Calculated properties

Q: What does PET-OMAD-S (machine-learned potential) give for a sulfur dopant on a carbon site (SC) in Ti2Hf2CN3 (P4/mmm, tetragonal) (1 out of 4)?
A: The substitution energy is 0.03 eV.

Task: estimate the BLYP result for Co substituting for W in BaWO4 (C2/c) (1 in 4) (remark: doubtful: it includes the strain energy of another functional's geometry).
Answer: substitution energy 8.62 eV

Q: What does PBEsol give for Cr substituting for Mn in Hf2MnRh (P4/mmm) (1 in 8)?
A: The substitution energy is 0.77 eV.

Q: What does r2SCAN give for a hafnium dopant on an yttrium site (HfY) in NiZnYGe2 (I-4m2, tetragonal) (1 out of 5)?
A: The substitution energy is 1.86 eV.

Q: What does HSE06 give for a zinc dopant on an indium site (ZnIn) in InPt2Mg (P4/mmm, tetragonal) (1 out of 8)?
A: The substitution energy is -0.24 eV.

Q: What does SevenNet-0 (machine-learned potential) give for Ga substituting for Si in Lu2SiO5 (P21/c) (1 in 4)?
A: The substitution energy is 4.64 eV.

Task: estimate the TM result for a silicon dopant on a boron site (SiB) (site 2 of 2) in LuCa4B3O10 (Cm, monoclinic) (1 out of 6) (remark: doubtful: it includes the strain energy of another functional's geometry).
Answer: substitution energy 2.08 eV

Q: What does r2SCAN+rVV10 give for a gold dopant on a platinum site (AuPt) in fluorite-type Sn2Pt (Fm-3m, cubic) (1 out of 8)?
A: The substitution energy is 1.35 eV.

Q: What does PET-OMat-S (machine-learned potential) give for a carbon dopant on a nitrogen site (CN) (3-fold site) in Hf3BaN4 (P63/mmc, hexagonal) (1 out of 24)?
A: The substitution energy is 2.55 eV.

Task: estimate the r2SCAN-L result for a palladium dopant on a zinc site (PdZn) in kesterite ZnCu2GeS4 (I-4, tetragonal) (1 out of 5) (remark: doubtful: it includes the strain energy of another functional's geometry).
Answer: substitution energy 1.95 eV

Task: estimate the r2SCAN result for Ga substituting for Zr in Zr3O (R-3c) (1 in 24).
Answer: substitution energy 0.74 eV

Task: estimate the vdW-DF2 result for I substituting for Te in Cu2CdSnSe2Te2 (Fmm2) (1 in 8) (remark: doubtful: it includes the strain energy of another functional's geometry).
Answer: substitution energy -0.32 eV

Q: What does PBEsol give for a silicon dopant on a gallium site (SiGa) (site 1 of 2) in Al3Ga4P7 (Imm2, orthorhombic) (1 out of 8)?
A: The substitution energy is 1.21 eV.

Q: What does r2SCAN+D4 give for a gallium dopant on a zinc site (GaZn) in ZnLiCl3 (Cmc21, orthorhombic) (1 out of 6) (remark: doubtful: it includes the strain energy of another functional's geometry)?
A: The substitution energy is 1.85 eV.

Task: estimate the HSE06 result for a cadmium dopant on a copper site (CdCu) in chalcopyrite GaCuSe2 (I-42d, tetragonal) (1 out of 10) (remark: doubtful: it includes the strain energy of another functional's geometry).
Answer: substitution energy 1.18 eV

Task: estimate the MACE-MPA-0 (machine-learned potential) result for Al substituting for Si in Co2HfSi2 (I4/mmm) (1 in 10).
Answer: substitution energy 1.07 eV

Task: estimate the PBEsol+D3(BJ) result for an indium dopant on a cadmium site (InCd) (site 1 of 2) in Cd2Ba2Sb3 (C2/m, monoclinic) (1 out of 8) (remark: doubtful: it includes the strain energy of another functional's geometry).
Answer: substitution energy 0.23 eV

Q: What does HSE06 give for In substituting for B in BN (F-43m) (1 in 27)?
A: The substitution energy is 10.74 eV.

Task: estimate the r2SCAN+rVV10 result for a lead dopant on a thallium site (PbTl) in TlGeI3 (Pnma, orthorhombic) (1 out of 8).
Answer: substitution energy 1.59 eV

Task: estimate the MACE-MPA-0 (machine-learned potential) result for a manganese dopant on a vanadium site (Mn_{V}) (site 2 of 3) in V2Se3 (Cm, monoclinic) (1 out of 12).
Answer: substitution energy 0.10 eV

Task: estimate the PBEsol result for a fluorine dopant on an oxygen site (FO) (3-fold site) in AlLaGeO5 (C2/c, monoclinic) (1 out of 20).
Answer: substitution energy 1.04 eV

Task: estimate the MACE-MPA-0 (machine-learned potential) result for a palladium dopant on a platinum site (PdPt) in Al3AuPt2Zr3 (P31m, trigonal) (1 out of 6) (remark: doubtful: it relaxed to a cell whose proportions differ from the given one's by over 8%).
Answer: substitution energy 0.86 eV

Q: What does rVV10 give for a phosphorus dopant on a sulfur site (PS) (site 2 of 3) in ordered WS1.5Se0.5 (P1, triclinic) (1 out of 18)?
A: The substitution energy is 1.71 eV.

Q: What does PBEsol give for a silicon dopant on a bismuth site (SiBi) in BiKO2 (C2/c, monoclinic) (1 out of 8)?
A: The substitution energy is -2.89 eV.

Task: estimate the HSE06 result for a nitrogen dopant on an oxygen site (NO) (next to 1 Cd and 3 Zn) in ordered Cd0.2Zn0.8O (I-4, tetragonal) (1 out of 15).
Answer: substitution energy 4.87 eV

Task: estimate the r2SCAN result for a silicon dopant on a niobium site (SiNb) in β-Nb2C (1 out of 18).
Answer: substitution energy 2.80 eV

Q: What does PBEsol give for a germanium dopant on a gallium site (GeGa) (site 2 of 2) in Ga3ZnTi12 (P4/mmm, tetragonal) (1 out of 6)?
A: The substitution energy is -0.44 eV.

Task: estimate the r2SCAN+D3(BJ)-ATM result for a hafnium dopant on a scandium site (HfSc) in ScNaP2S6 (Fdd2, orthorhombic) (1 out of 4).
Answer: substitution energy 1.93 eV

Q: What does r2SCAN+SOC give for a lead dopant on a titanium site (PbTi) in Ti4HfN4 (I4/m, tetragonal) (1 out of 16) (remark: doubtful: it includes the strain energy of another functional's geometry)?
A: The substitution energy is 7.95 eV.

Q: What does HSE06 give for an indium dopant on a bismuth site (InBi) in Bi2O2Te (I4/mmm, tetragonal) (1 out of 10)?
A: The substitution energy is -0.19 eV.

Task: estimate the BEEF-vdW result for C substituting for B in Zr2B (R-3m) (1 in 8).
Answer: substitution energy 1.46 eV

Q: What does PBEsol give for Al substituting for Ga in In3Ga2N5 (I-4m2) (1 in 10)?
A: The substitution energy is -1.65 eV.